Simulation summary

ScPt3Al2 (P63/mmc), (10-10) surface, 11.1 Å film
functional: r2SCAN+SOC
remark: doubtful: it includes the strain energy of another functional's geometry
surface energy: 2.04 J/m²

magnesium aluminum selenide (MgAl2Se4) (R-3m), 2D slab, 2 layers
functional: DFT-LDA
mean electron mass: 0.16 electron masses

RhGe4 (P3121), (10-10) surface, 8.9 Å film
functional: DFT (r2SCAN)
mean distance to the nearest neighbour: 2.472 Å
distance between the film's outermost nuclei: 7.958 Å
shortest distance between two atoms: 2.371 Å

ISe12Ta3 (P4/mnc)
functional: DFT (PBEsol)
bulk modulus: 23 GPa

CN2NbTa2 (Cm), hafnium-on-tantalum substitution (site 2 of 4), 1 in 12
functional: DFT (r2SCAN)
density of states within about 0.4 eV of the Fermi level: 0.416 states/eV per atom

intermetallic Hf3Pd2In3 (P-62m)
functional: SevenNet-0 (machine-learned potential)
volume: 20.4 Å³ per atom

Br4Cs5H (I4/mmm)
functional: hybrid DFT (HSE06)
lattice constant a: 5.140 Å
lattice constant c: 35.96 Å
density: 3.444 g/cm³
mean distance to the nearest neighbour: 3.523 Å
shortest distance between two atoms: 3.367 Å

intermetallic CaPtPdGa2 (P4/nmm), neutral gallium-on-calcium antisite defect, 30-atom cell, from the pure elements
functional: hybrid DFT (HSE06)
remark: doubtful: it includes the strain energy of another functional's geometry
defect formation energy: 2.22 eV